{"formula": "zinc-blende HgSe", "sg": "F-43m", "case": "Ti_Hg, 1 of 16 replaced", "xc": "HSE", "remark": "doubtful: it includes the strain energy of another functional's geometry", "substitutional energy [eV]": -1.48}
{"formula": "MgCd2HgS4", "sg": "I-42m", "case": "Cu substituting for Mg, 1 in 4", "xc": "PET-OMat-S+D3(BJ) (machine-learned potential)", "substitutional energy [eV]": 2.93}
{"formula": "triclinic MnSb2S4", "sg": "P-1", "case": "N_S (site 2 of 4), 1 of 16 replaced", "xc": "TM", "remark": "not the ground state; doubtful: it includes the strain energy of another functional's geometry", "substitutional energy [eV]": 1.55}
{"formula": "galena (PbS)", "sg": "Fm-3m", "case": "Pd substituting for Pb, 1 in 16", "xc": "DFT-LDA", "substitutional energy [eV]": 2.10}
{"formula": "orthorhombic indium sulfide InS", "sg": "Pnnm", "case": "Zr_In, 1 of 16 replaced", "xc": "r2SCAN+SOC", "remark": "doubtful", "substitutional energy [eV]": -0.63}
{"formula": "Pt3CuAl2", "sg": "P4/mmm", "case": "Ag substituting for Cu, 1 in 4", "xc": "r²SCAN", "substitutional energy [eV]": 0.40}
{"formula": "orthorhombic RuB2", "case": "Zn_Ru, 1 of 8 replaced", "xc": "r2SCAN+D3(BJ)", "substitutional energy [eV]": 3.26}
{"formula": "KLaSiS4", "sg": "P21", "case": "Sr substituting for K, 1 in 4", "xc": "r²SCAN", "substitutional energy [eV]": 0.12}